{"formula": "α-quartz SiO2(10-10) with 7.6 vicinal silanols per nm²", "case": "Al atom (bonded to 3 C, and to O of the surface) of intact adsorbed AlMe3, surface coverage 0.76 nm⁻²", "xc": "r2SCAN+rVV10", "Al-C bond length (min) [Å]": 1.97, "longest Al–C bond length [Å]": 1.98, "bond length between adsorbate Al and surface O [Å]": 1.97, "Δz above the uppermost heavy atom of the adsorbate-free surface [Å]": 1.9}
{"formula": "adsorbate-free Ge(100) with buckled Ge-Ge dimers in a p(2×2) arrangement", "case": "Al atom (bonded to 3 C, and to Ge of the surface) of intact adsorbed AlEt3, surface coverage 0.78 nm⁻²", "xc": "r2SCAN+rVV10", "remark": "at best metastable, as a reacted form is lower", "Al-C bond length (min) [Å]": 1.98, "longest Al–C bond length [Å]": 2.02, "bond length between adsorbate Al and surface Ge [Å]": 2.62, "Δz above the uppermost heavy atom of the adsorbate-free surface [Å]": 2.2}